{"formula": "monoclinic HfO2", "sg": "P21/c", "case": "Ba on Hf's site next to Nb on Hf's site", "xc": "HSE06", "remark": "the host may rearrange around Ba_Hf–Nb_Hf(+1); the host may rearrange around Ba_Hf(0)", "pair binding energy (Ba_Hf[0] + Nb_Hf[+] → (Ba_Hf–Nb_Hf)[+], energy cost of separating the pair) [eV]": 0.39}